First-principles data

## Th6RuSi2 (space group I4/mcm)
r²SCAN results
volume: 26.4 Å³ per atom

## MgZrF6 (magnesium hexafluorozirconate) (space group Pn-3)
r²SCAN results
volume: 15.6 Å³ per atom